trigonal magnesium zinc cadmium oxide MgZn2Cd3O6 in P3m1 was studied in AM05 (remark: doubtful: it includes the strain energy of another functional's geometry), where its enthalpy of mixing ΔH_mix from the P3m1 end members MgZn5O6 and MgCd5O6 equals 38.66 meV per atom.